Computed values

TM gives RhPt2Al4 (R-3m, No. 166) a N(E) within ~0.2 eV of EF of 0.149 states/eV per atom. PBEsol+DMFT gives CoRh2S4 (Fd-3m, No. 227) a maximum long-time d-shell magnetic moment in the paramagnetic phase of 0.513 μB, a largest equal-time local magnetic moment of any d shell of 1.568 μB and a quasiparticle mass renormalization of 1.368. PBEsol predicts that Ti2RuAl3(10-10) surface (P63/mmc, No. 194) (slab thickness = 8.8 Å) has a γ_surf of 1.68 J/m2. HSE06 gives ZrAuZn4 (P6/mmm, No. 191) a N(E) within ~0.4 eV of EF of 0.333 states/eV per atom. HISS gives a (100)-oriented slab of Mg2Zn2Al (≈13-Å-thick layer, indices in the ordered crystal's lattice basis) a workfunction of 3.75 eV. r²SCAN gives neutral antisite tungsten on the iridium sublattice (site 1 of 3) in W2Ru3Ir3 (Pm, No. 6) (32 atoms per supercell, pure elements as reference) a formation enthalpy of 1.59 eV. r²SCAN predicts that neutral antisite antimony on the sulfur sublattice (3-fold site) in a sheet of Sb2S3 (antimony-rich, 30 atoms/cell) (remark: doubtful: it includes the strain energy of another functional's geometry) has a formation enthalpy of 1.35 eV. r²SCAN+D3(BJ)-ATM gives neutral antisite zinc on the scandium sublattice in CaSc2Zn9 (C2/m, No. 12) (36-atom supercell) a N(E) within ~0.4 eV of EF of 0.443 states/eV per atom.